Ag$_6$SbAsS$_6$ (#146) by HSE06 with spin–orbit coupling -> undoped Seebeck coefficient with scattering by density of states (900 K) 456 μV/K
LuCsSe$_2$ (#166), absolute temperature 300 K by r2SCAN+rVV10 -> frequency below which heat is carried in 100 nm grains (50%) 52 cm-1, frequency below which heat is carried in 100 nm grains (90%) 110 cm-1
Tm2OS2 (P21/c) by r2SCAN (remark: without LO-TO splitting) -> top optical phonon 543 cm-1
MgBe2P2 (P-3m1), holes by HSE06 with spin–orbit coupling -> Seebeck coefficient at 900 K (doping 1e+18 per cm³) 649 μV/K, Seebeck coefficient at 900 K (doping 1e+19 per cm³) 452 μV/K, Seebeck coefficient at 900 K (doping 1e+20 per cm³) 260 μV/K, Seebeck coefficient at 900 K (doping 1e+21 per cm³) 107 μV/K
SrCd2Sb2 (P-3m1) by r2SCAN with spin–orbit coupling (remark: The undoped crystal's own electrons and holes change the coefficient by 10 μV/K or more up to 10¹⁸ per cm³ at 300 K, up to 10¹⁹ at 600 K and up to 10¹⁹ at 900 K, and the second set's often at heavier doping and lower temperature too. Those values, of which some even have their sign reversed, hang on the gap, and on giving electrons and holes the same relaxation time. r2SCAN usually makes a gap too narrow. HSE06 gives these bands a gap of 0.40 eV) -> undoped conductivity over relaxation time (300 K) 0.039 ×10¹⁸ per Ω m s, undoped conductivity over relaxation time (600 K) 0.62 ×10¹⁸ per Ω m s, undoped conductivity over relaxation time (900 K) 2.0 ×10¹⁸ per Ω m s
CuS2 (Pnnm) by r2SCAN -> resistivity at 300 K (a) 17 μΩ cm, resistivity at 300 K (b) 25 μΩ cm, resistivity at 300 K (c) 24 μΩ cm
Be2SiO4 (R-3), holes by r2SCAN with spin–orbit coupling -> Seebeck coefficient at 300 K (doping 1e+18 per cm³) 716 μV/K, Seebeck coefficient at 300 K (doping 1e+19 per cm³) 518 μV/K, Seebeck coefficient at 300 K (doping 1e+20 per cm³) 324 μV/K, Seebeck coefficient at 300 K (doping 1e+21 per cm³) 154 μV/K
Be$_2$CaN$_2$ (#140) by r2SCAN -> highest phonon frequency 1180 cm-1, highest longitudinal phonon frequency at gamma 1152 cm-1, mean phonon frequency 532 cm-1, Debye temperature of the mean phonon frequency 1021 K, widest phonon gap 0 cm-1, zero point energy 99.0 meV/atom
GaInO$_2$ (#166), absolute temperature 300 K by r2SCAN -> frequency below which heat is carried in 100 nm grains (50%) 114 cm-1, frequency below which heat is carried in 100 nm grains (90%) 281 cm-1
WOBr$_4$ (tungsten(VI) oxytetrabromide) (#79) by r2SCAN and r2SCAN+rVV10 -> static permittivity 9
Y$_2$Si$_2$O$_7$ (YDS) (#11) by r2SCAN -> strongest Raman line 915 cm-1, strongest Raman line percent of area 18, strongest Raman line efficiency 28 ×10⁻⁹ per cm per sr, total Raman efficiency 150 ×10⁻⁹ per cm per sr, mean electronic permittivity 3.10
BeSnN2 (I-42d) by r2SCAN -> largest longitudinal e 0.20 C/m², largest longitudinal d 0.7 pC/N, largest shear d 3.0 pC/N, size of hydrostatic d 0.0 pC/N, largest longitudinal g 7.0 mV m/N, largest thickness coupling k2 0.1 %
CeOCl (cerium oxychloride) (#129) by r2SCAN+U (remark: without LO-TO splitting) -> top optical phonon 468 cm-1
RhPdAgO$_4$ (#74) by r2SCAN -> vibrational free energy (50 K) 66 meV/atom, vibrational free energy (100 K) 64 meV/atom, vibrational free energy (200 K) 54 meV/atom, vibrational free energy (298 K) 37 meV/atom, vibrational free energy (600 K) -50 meV/atom, vibrational free energy (1000 K) -221 meV/atom
GaAsO$_4$ (gallium orthoarsenate) (#109), absolute temperature 600 K by r2SCAN -> lattice thermal conductivity (a) 5.8 W/(m K), lattice thermal conductivity (b) 5.8 W/(m K), lattice thermal conductivity (c) 9.0 W/(m K)
Y4MgSe7 (Cm) by r2SCAN with spin–orbit coupling (remark: The undoped crystal's own electrons and holes change the coefficient by 10 μV/K or more up to 10¹⁸ per cm³ at 900 K, and the second set's often at heavier doping and lower temperature too. Those values hang on the gap, and on giving electrons and holes the same relaxation time. r2SCAN usually makes a gap too narrow. HSE06 gives these bands a gap of 1.31 eV) -> undoped conductivity over relaxation time (600 K) 0.00040 ×10¹⁸ per Ω m s, undoped conductivity over relaxation time (900 K) 0.015 ×10¹⁸ per Ω m s